Simulation summary

| Compound | System | Theory | Remark | Binding energy (positive if bound) relative to 2 separate atoms of interstitial F 4.0 Å into the amorphous HfO2 (Fermi level at the VBM of Si) [eV] | Binding energy (positive if bound) relative to 2 separate atoms of interstitial F 4.0 Å into the amorphous HfO2 (Fermi level at mid-gap of Si) [eV] | Binding energy (positive if bound) relative to 2 separate atoms of interstitial F 4.0 Å into the amorphous HfO2 (Fermi level at the CBM of Si) [eV] |
|---|---|---|---|---|---|---|
| an O vacancy with added 2 F near the interface of La-doped HfO2/SiO2 on Si(001) | 0.2 Å into the amorphous HfO2 from interface 2, the first interface of SiO2 with HfO2 | HSE06 hybrid DFT | one site in one model; includes a wider rearrangement of the stack; a lower structure may be missing; not checked against measurements | 1.38 | 1.38 | 1.38 |